[r2SCAN] CuNbO3F in P-1: rms displacement at 298 K (O, a) = 0.103 Å, rms displacement at 298 K (O, b) = 0.105 Å, rms displacement at 298 K (O, c) = 0.081 Å, rms displacement at 298 K (F, a) = 0.106 Å, rms displacement at 298 K (F, b) = 0.090 Å, rms displacement at 298 K (F, c) = 0.106 Å
[r2SCAN+U] Sr3CrSn2O9 in C2/m (remark: has imaginary modes): most imaginary phonon frequency = -133 cm-1, highest phonon frequency = 840 cm-1, highest longitudinal phonon frequency at gamma = 839 cm-1
[HSE06] Bi2FeO(SeO3)2Cl3 in #11: electronic permittivity = 4.66, refractive index = 2.16, birefringence = 0.097, reflectance below the gap = 0.135, electronic polarisability = 32.7 Å³ per formula unit
[PBEsol+SOC] hafnium gallium germanide Hf4GaGe in #97: plasma energy = 3.5 eV, root mean square Fermi speed = 0.37 ×10⁶ m/s, coupling weighted logarithmic mean phonon energy = 14 meV, coupling weighted root mean square phonon energy = 15 meV, lambda times mean square phonon energy = 81 meV², phonon energy below which half of lambda lies = 13 meV
[r2SCAN] Sm2OSeF2 in #176: rms displacement along one axis at 0 K (Sm) = 0.031 Å, rms displacement along one axis at 0 K (O) = 0.053 Å, rms displacement along one axis at 0 K (Se) = 0.040 Å, rms displacement along one axis at 0 K (F) = 0.059 Å
[r2SCAN+SOC] La3AsS6 in #36, n-type conduction: highest power factor over relaxation time (300 K) = 8.7 ×10¹⁰ W/(m K² s), highest power factor over relaxation time (600 K) = 12 ×10¹⁰ W/(m K² s), highest power factor over relaxation time (900 K) = 13 ×10¹⁰ W/(m K² s)
[r2SCAN+SOC] platinum selenide PtSe in #131 (remark: The undoped crystal's own electrons and holes change the coefficient by 10 μV/K or more up to 10¹⁸ per cm³ at 300 K, up to 10¹⁹ at 600 K and up to 10²⁰ at 900 K, and the second set's often at heavier doping and lower temperature too. Those values hang on the gap, and on giving electrons and holes the same relaxation time. r2SCAN usually makes a gap too narrow. HSE06 gives these bands a gap of 1.07 eV): undoped Seebeck coefficient (300 K) = 109 μV/K, undoped Seebeck coefficient (600 K) = 57 μV/K, undoped Seebeck coefficient (900 K) = 28 μV/K
[r2SCAN+SOC] thorium selenide ThSe3 in #11, holes (remark: The undoped crystal's own electrons and holes change the coefficient by 10 μV/K or more up to 10¹⁸ per cm³ at 900 K, and the second set's often at heavier doping and lower temperature too. Those values hang on the gap, and on giving electrons and holes the same relaxation time. r2SCAN usually makes a gap too narrow. HSE06 gives these bands a gap of 2.04 eV): highest power factor over relaxation time (300 K) = 11 ×10¹⁰ W/(m K² s), highest power factor over relaxation time (600 K) = 19 ×10¹⁰ W/(m K² s), highest power factor over relaxation time (900 K) = 24 ×10¹⁰ W/(m K² s)
[HSE06] BaAu2SiS4 in I222: electronic permittivity = 5.61, refractive index = 2.37, birefringence = 0.178, reflectance below the gap = 0.165, electronic polarisability = 27.7 Å³ per formula unit
[r2SCAN] zinc beryllium sulfide ZnBeS2 in #8: nearest neighbours (Be–S) = 2.10 Å, nearest neighbours (Zn–S) = 2.30 Å
[r2SCAN] Nb3Ir in Pm-3n, at 300 K: cubic forces at classical thermal displacements percent of harmonic = 10, four phonon percent of heat carrying phonons scattering = 5, tunnelling percent of conductivity = 2
[HSE06+SOC] Sn4GeTe5 in #79, n-type conduction: Seebeck coefficient at 600 K (doping 1e+18 per cm³) = -145 μV/K, Seebeck coefficient at 600 K (doping 1e+19 per cm³) = -310 μV/K, Seebeck coefficient at 600 K (doping 1e+20 per cm³) = -171 μV/K, Seebeck coefficient at 600 K (doping 1e+21 per cm³) = -93 μV/K